{"formula": "α-cristobalite SiO₂(101) surface with 4.9 single silanol groups per nm²", "case": "band of the bend of OH bonded to Si (mixed with the Si-O stretch of OH bonded to Si; motion of the slab's own bonds; 5 modes per cell) at the reacting site after the step O-HfCl3* + Me2NNH2 → O-HfCl2(NHNMe2)* + HCl (earlier: HfCl4 binds at O-H and loses Cl as HCl), computational cell 1.6 nm² in area", "xc": "rev-vdW-DF2", "remark": "such values missed their lab check in r2SCAN+rVV10; the product may have lower forms", "harmonic wavenumber (intensity-weighted mean) [cm-1]": 845}
{"formula": "β-Si₃N₄(0001) functionalized with NH₂ at 6.0/nm² and NH at 6.0/nm²", "case": "band of the symmetric N-H stretch of hydrogen-bonded NH2 bonded to Ru and Si (one mode per cell) at the reacting site after the step Ru(chd)(CO)3 → Ru(chd)(CO)2* + CO (chd = 1,3-cyclohexadiene), computational cell 1.5 nm² in area", "xc": "rev-vdW-DF2", "remark": "such values missed their lab check in r2SCAN+rVV10; the product may have lower forms", "harmonic wavenumber [cm-1]": 3278}
{"formula": "clean Si(001)-2×1", "case": "gain peak (mostly the Si-H stretch of SiH bonded to B, two Si and Sn) in the infrared difference spectrum (after less before, reacting groups only, field normal to the surface, 20 cm-1 line width) of the step BH3(g) → BH2* + H* (at the two atoms of one dimer (bare Si and bare Sn)), 2.4 nm² cell", "xc": "r2SCAN+rVV10", "remark": "the product may have lower forms", "harmonic wavenumber [cm-1]": 2078}
{"formula": "HfO₂(001) (monoclinic, hydroxylated, 7.6 bridging OH/nm²)", "case": "band of the symmetric Mo-O stretch of O bonded to two Hf and Mo (one mode per cell) at the reacting site after the step O-H* + O-MoO2Cl* → (O)2MoO2* + HCl (earlier: MoO2Cl2 binds at O-H and loses Cl as HCl), computational cell 1.1 nm² in area", "xc": "GGA-PBEsol", "remark": "such values missed their lab check in r2SCAN+rVV10; the product may have lower forms", "harmonic wavenumber [cm-1]": 675}
{"formula": "Ru(0001) with no preadsorbed species", "case": "gain peak (mostly the umbrella of CH3 bonded to three Ru) in the infrared difference spectrum (after less before, reacting groups only, field normal to the surface, 20 cm-1 line width) of the step AlMe2(OiPr) → AlMe(OiPr)* + Me*, computational cell 1.0 nm² in area", "xc": "r2SCAN+rVV10", "remark": "such values missed their lab check in r2SCAN+rVV10; the product may have lower forms", "harmonic wavenumber [cm-1]": 1186}
{"formula": "wurtzite gallium nitride", "sg": "P6₃mc, hexagonal", "case": "B substitutional on Ga complexed with a B substitutional on Ga, charge +1, C1 symmetry, local vibrational mode: the 3rd highest of 13 found about its light atoms, mostly of atoms other than the defect's B and B", "xc": "r²SCAN", "remark": "further local modes may be missing", "harmonic wavenumber [cm-1]": 811}
{"formula": "Mo(110) with no preadsorbed species", "case": "band of the antisymmetric Mo-C stretch of C bonded to three Mo, O and W (the highest in wavenumber of 3 such; one mode per cell) at the reacting site after the step W(CO)6 → W(CO)5* + CO*, computational cell 1.1 nm² in area", "xc": "GGA-PBEsol", "remark": "such values missed their lab check in r2SCAN+rVV10; the product may have lower forms", "harmonic wavenumber [cm-1]": 472}